Simulation summary

1. wurtzite AlN with Y on 8.33% of the cation sites, (0001) film at 0% biaxial strain, one quasi-random Al44Y4N48 cell, uniform polarization reversal through the layered hexagonal structure: GGA-PBEsol ½ΔP on switching, c-axis component 125.7 μC/cm2